Computed values

DFT-r2SCAN predicts that H at the coincidence interface of Mo(110) with O-terminated α-quartz SiO2(0001) (most stable site, one solute atom per 1.19 nm², matched at 17:6 surface cells, rotated by 4.7°, SiO2 strained by -0.9% and -4.3%) (remark: an idealized interface, with no sites tried inside the SiO2; the partner has distorted) has a shortest H-Mo distance from the solute of 1.82 Å, a shortest H-O distance from the solute of 2.41 Å, a Bader charge of the H solute of -0.36 e and a Voronoi volume of the H solute of 13.5 Å³. DFT-r2SCAN predicts that H at the Mo/β-Si3N4 coincidence phase boundary, (110) plane of Mo against (0001) plane of β-Si3N4 (most stable site, one solute atom per 1.05 nm², matched at 15:2 surface cells, rotated by 19.5°, Si3N4 strained by 3.6% and 1.5%) (remark: an idealized interface, with no sites tried inside the Si3N4) has a shortest H-Mo distance from the solute of 1.80 Å, a shortest H-Si distance from the solute of 2.19 Å, a Bader charge of the H solute of -0.37 e and a Voronoi volume of the H solute of 13.4 Å³.